Crystal	Space group	Functional	Frohlich binding (hole) [meV]	Frohlich binding (electron) [meV]
hexagonal InGaO3	P63/mmc	r2SCAN	238	73
sodalite-type Al₆Ca₄O₁₃	-	r2SCAN	917	151
antifluorite Mg₂Ge	-	r2SCAN	12	9
β-Ga₂Se₃	-	r2SCAN	25	12
delafossite ScCuO₂	R3̄m, No. 166	r2SCAN	148	85
SrCa₂O₃ (strontium calcium oxide)	P3̄m1, No. 164	r2SCAN	254	157
Na2PdC2	P-3m1	r2SCAN	46	18
SrZnO₂ (strontium zinc oxide)	Pnma, No. 62	r2SCAN	325	95
ScSr₂SbO₆	P2₁/c, No. 14	r2SCAN	345	158
HgZn₃Se₄ (mercury zinc selenide)	Pmn2₁, No. 31	r2SCAN	22	9
6H-SiC	P6₃mc, No. 186	r2SCAN	72	57
zinc-blende GaSb	-	r2SCAN	1	0.5
SiCl₃	C2/m, No. 12	r2SCAN	127	59
NiAs-type BaO	P6₃/mmc, No. 194	r2SCAN	164	124
CuCd₂GaSe₄ (copper cadmium gallium selenide)	I4̄2m, No. 121	r2SCAN	21	6
Ga₃AlO₆ (gallium aluminum oxide)	R3̄, No. 148	r2SCAN	325	111